Relaxed structures from a DFT study of Hf(NMe2)4 adsorbed on bare WC(0001), ending in W

They can include metastable forms and reference structures, such as a clean host or a free molecule. Learned potentials proposed many of the starting structures, and made any amorphous part.

A slab (C44H24HfN4W48), relaxed in rev-vdW-DF2 with the first 36 atoms held:
121
Lattice="10.1008 0 0 -5.0504 8.7475 0 0 0 32.096" pbc="T T F"
W 0 0 5.015
W 5.05 0 5.015
W 2.526 1.458 5.015
W 7.576 1.458 5.015
W 0 2.916 5.015
W 5.05 2.916 5.015
W -2.526 4.374 5.015
W 2.526 4.374 5.015
W 0 5.831 5.015
W 5.05 5.831 5.015
W -2.526 7.29 5.015
W 2.526 7.29 5.015
C 1.684 0 6.435
C 6.734 0 6.435
C -0.842 1.458 6.435
C 4.209 1.458 6.435
C 1.684 2.916 6.435
C 6.734 2.916 6.435
C -0.841 4.374 6.435
C 4.209 4.374 6.435
C -3.367 5.831 6.435
C 1.684 5.831 6.435
C -0.842 7.29 6.435
C 4.209 7.29 6.435
W 0 0 7.856
W 5.05 0 7.856
W 2.526 1.458 7.856
W 7.576 1.458 7.856
W 0 2.916 7.856
W 5.05 2.916 7.856
W -2.526 4.374 7.856
W 2.526 4.374 7.856
W 0 5.831 7.856
W 5.05 5.831 7.856
W -2.526 7.29 7.856
W 2.526 7.29 7.856
C 6.73 0 9.276
C -0.839 1.458 9.28
C 4.208 1.458 9.28
C 1.683 2.917 9.281
C 6.734 2.919 9.28
C -0.844 4.377 9.286
C 4.211 4.379 9.281
C -3.363 5.831 9.29
C 1.68 5.832 9.281
C -0.845 7.284 9.287
C 4.211 7.288 9.282
C -3.365 8.746 9.287
W 2.526 1.457 10.702
W 7.575 1.459 10.691
W -0.001 2.921 10.702
W 5.053 2.922 10.695
W -2.524 4.377 10.714
W 2.524 4.378 10.697
W -0.007 5.831 10.712
W 5.058 5.833 10.708
W -2.523 7.284 10.716
W 2.522 7.29 10.694
W -5.046 8.746 10.701
W -0.006 8.743 10.699
C 6.724 0.002 12.116
C 9.256 1.45 12.12
C 4.214 1.464 12.125
C 1.693 2.924 12.134
C 6.733 2.912 12.134
C 4.213 4.384 12.13
C 1.673 5.833 12.137
C 4.203 7.285 12.131
C -0.851 4.386 12.17
C -3.341 5.82 12.192
C -0.853 7.269 12.175
C -3.349 8.737 12.16
W 5.047 0.024 13.476
W 7.56 1.427 13.468
W 2.55 1.491 13.495
W 0.014 2.898 13.469
W 5.042 2.909 13.484
W 2.562 4.403 13.487
W 5.03 5.858 13.512
W 2.51 7.298 13.471
W 5.028 8.738 13.507
W 7.578 4.292 13.585
W 0.026 5.828 13.581
W -2.525 7.295 13.604
H 0.848 1.464 14.507
C 5.799 7.335 15.271
H 5.195 8.225 15.637
H 5.212 6.469 15.692
H 2.282 4.812 15.835
N -2.938 7.419 15.791
H 5.507 2.903 15.933
N 7.406 3.872 15.9
H 2.065 7.264 15.944
H 2.157 0.789 16.049
H 7.684 1.753 15.961
N 0.438 5.877 15.962
H -0.919 2.706 16.104
Hf -1.686 5.728 16.13
H 0.452 8.002 16.131
H 0.847 3.797 16.198
H 5.442 4.657 16.236
C 8.121 2.694 16.392
C 6.042 3.76 16.424
C 1.3 4.777 16.39
C 1.057 7.123 16.413
C -2.674 8.603 16.61
H -1.611 8.641 16.887
H 8.038 2.618 17.496
H 6.052 3.545 17.511
H 1.563 4.859 17.464
H 1.209 7.122 17.513
H -3.285 8.588 17.53
H 6.181 6.213 18.099
N -1.83 5.848 18.22
H 0.173 5.51 18.804
C -3.123 6.073 18.848
C -0.817 5.69 19.243
H 6.678 5.221 19.495
H -3.112 6.976 19.494
H -1.041 4.837 19.919
H -0.739 6.593 19.887

A slab (C44H24HfN4W48), relaxed in vdW-DF2 with the first 36 atoms held:
121
Lattice="10.3133 0 0 -5.1566 8.9315 0 0 0 32.7712" pbc="T T F"
W 0 0 5.12
W 5.156 0 5.12
W 2.579 1.489 5.12
W 7.735 1.489 5.12
W 0 2.977 5.12
W 5.156 2.977 5.12
W -2.579 4.466 5.12
W 2.579 4.466 5.12
W 0 5.954 5.12
W 5.156 5.954 5.12
W -2.579 7.443 5.12
W 2.579 7.443 5.12
C 1.719 0 6.571
C 6.876 0 6.571
C -0.859 1.489 6.571
C 4.297 1.489 6.571
C 1.719 2.977 6.571
C 6.876 2.977 6.571
C -0.859 4.466 6.571
C 4.297 4.466 6.571
C -3.438 5.954 6.571
C 1.72 5.954 6.571
C -0.859 7.443 6.571
C 4.297 7.443 6.571
W 0 0 8.022
W 5.156 0 8.022
W 2.579 1.489 8.022
W 7.735 1.489 8.022
W 0 2.977 8.022
W 5.156 2.977 8.022
W -2.579 4.466 8.022
W 2.579 4.466 8.022
W 0 5.954 8.022
W 5.156 5.954 8.022
W -2.579 7.443 8.022
W 2.579 7.443 8.022
C 6.872 0 9.467
C -0.856 1.489 9.473
C 4.297 1.488 9.471
C 1.718 2.978 9.473
C 6.877 2.982 9.473
C -0.862 4.469 9.482
C 4.3 4.471 9.472
C -3.433 5.953 9.487
C 1.714 5.955 9.473
C -0.864 7.437 9.482
C 4.3 7.442 9.475
C -3.436 8.93 9.482
W 2.578 1.486 10.919
W 7.735 1.49 10.909
W -0.001 2.982 10.921
W 5.161 2.984 10.912
W -2.576 4.471 10.941
W 2.577 4.471 10.914
W -0.008 5.953 10.938
W 5.166 5.956 10.929
W -2.576 7.436 10.943
W 2.574 7.443 10.91
W -5.152 8.93 10.922
W -0.006 8.927 10.916
C 6.865 0 12.357
C 4.302 1.494 12.364
C 9.454 1.478 12.367
C 1.727 2.983 12.376
C 6.879 2.977 12.381
C -0.87 4.475 12.429
C 4.303 4.479 12.373
C 1.708 5.954 12.38
C -0.877 7.423 12.429
C 4.294 7.439 12.377
C -3.421 8.919 12.414
C -3.41 5.944 12.455
W 5.157 0.028 13.746
W 7.717 1.455 13.734
W 0.014 2.966 13.746
W 5.147 2.97 13.748
W 2.556 7.447 13.739
W 2.618 1.531 13.762
W 2.615 4.494 13.751
W 5.125 5.972 13.788
W 5.117 8.915 13.782
W 7.737 4.375 13.884
W 0.027 5.951 13.861
W -2.561 7.458 13.893
H 0.874 1.487 14.75
C 5.911 7.501 15.669
H 5.323 8.37 16.035
H 5.379 6.633 16.1
N -3.001 7.606 16.133
N 7.604 3.98 16.342
H 2.142 0.799 16.441
H 2.249 4.95 16.443
H -0.912 2.83 16.538
H 5.71 2.997 16.502
Hf -1.736 5.889 16.544
N 0.403 6.027 16.511
H 2.02 7.433 16.53
H 7.924 1.871 16.558
H 0.827 3.945 16.744
H 5.631 4.746 16.703
H 0.418 8.159 16.656
C 8.369 2.824 16.886
C 6.236 3.87 16.922
C 1.274 4.914 16.96
C 1.016 7.3 16.966
C -2.741 8.809 16.969
H -1.679 8.875 17.207
H -3.311 8.757 17.903
H 8.359 2.843 17.987
H 6.29 3.737 18.011
H 1.476 4.98 18.038
H 1.121 7.314 18.06
H 6.223 6.479 18.51
N -2.006 6.058 18.654
H -0.028 5.647 19.305
C -3.319 6.324 19.268
C -1.012 5.863 19.718
H 6.667 5.488 19.908
H -3.291 7.223 19.905
H -1.285 5.026 20.381
H -0.92 6.758 20.355
